DFT results

Zn2SSe [P3m1], As substituting for S, under +1% of biaxial strain in the (0001) plane, 1 in 9 by PBE (remark: doubtful) → net μ_spin per cell 0.228 Bohr magnetons, largest local magnetic moment (spin contribution) 0.034 Bohr magnetons